DFT results

- TiSi (space group Pnma), interstitial Cd: PBEsol on r2SCAN geometries (remark: not checked against measurements; it pushes an atom of Si off its site) solution energy (against bulk Cd) 5.59 eV
- rhodium interstitial in amorphous As2Se3, charge +2, Fermi level at mid-gap, mean over cells' lowest sites: r2SCAN+rVV10 on r2SCAN geometries (remark: not checked against measurements; a learned potential made the glass; the guest binds to a flaw of the glass in some cells; charge or spin leaves the guest in some cells) solution energy (against bulk Rh) 0.41 eV, solution energy (against a free Rh atom) -5.38 eV
- rhodium interstitial in amorphous Nb2O5, charge -1, Fermi level at mid-gap, mean over cells' lowest sites: HSE06 on r2SCAN geometries (remark: not checked against measurements; a learned potential made the glass; the glass settled further in some cells) solution energy (against a free Rh atom) -1.18 eV
- iridium interstitial in amorphous La2Si2O7, charge 0, mean over cells' lowest sites: HSE06 on r2SCAN geometries (remark: not checked against measurements; a learned potential made the glass) solution energy (against a free Ir atom) -3.18 eV
- an extra Ti atom in amorphous HfSiO4, charge +2, Fermi level at mid-gap, mean over cells' lowest sites: DD-PBE0 on r2SCAN geometries (remark: not checked against measurements; a learned potential made the glass; this method may prefer other sites) solution energy (against a free Ti atom) -6.56 eV
- V2AlC (vanadium aluminum carbide) (space group P63/mmc), scandium on the vanadium site: DFT (r2SCAN) (remark: not checked against measurements) solution energy (against bulk Sc and bulk V) 0.49 eV
- RuSi (ruthenium monosilicide) (space group Pm-3m), rhodium on the silicon site, rich limits set by the pure elements or spontaneous vacancies, ignoring other compounds: PBEsol on r2SCAN geometries (remark: not checked against measurements) solution energy (Ru-rich, Rh from bulk Rh) 1.31 eV, solution energy (Si-rich, Rh from bulk Rh) 2.23 eV
- ruthenium interstitial in amorphous TeO2, charge +3, Fermi level at mid-gap, mean over cells' lowest sites: r2SCAN+rVV10 on r2SCAN geometries (remark: not checked against measurements; a learned potential made the glass) solution energy (against bulk Ru) 1.48 eV, solution energy (against a free Ru atom) -5.19 eV